Formula & System & Theory & Remark & Change from the bulk in the spacing between cation layers 7 and 8 (counted from the polarization's positive face) [%] \\
\hline
slab model of the orthorhombic Pca21 ZrO$_2$ (011) surface (free-standing, 8 cation layers) & polar axis c, at -3% biaxial strain, bare, faces named by its polarization as cut & r2SCAN+rVV10 & this method missed its lab check; the film left that phase as it relaxed, and what it became depends on the search & -32.8 \\